DFT results

HSE06 ΔSCF on r2SCAN geometries predicts that an O atom (neighbours Ga at 1.82 Å (which has 3 O), Ga at 1.82 Å (5 O), In at 2.54 Å (6 O); 2.67 Å from the defect) at an O vacancy holding one H (charge -1; as H on metal; the missing O was bonded to 1 In and 2 Ga; nearest metals Ga at 1.7 Å, Ga at 1.8 Å, In at 2.5 Å, Ga at 3.4 Å and Zn at 3.4 Å) in amorphous InGaZnO4 (cooled at 270 K/ps) (remark: not checked against measurements; a learned potential made the glass; metals trap two of the electrons, and in HSE06 such forms are almost never as stable as charge +1; includes a lasting rearrangement of the glass; without the cell's charged background, about 0.2 eV higher per unit of positive charge) has an O 1s core-level shift (CLS) from the mean O binding energy in the pristine film of -0.23 eV.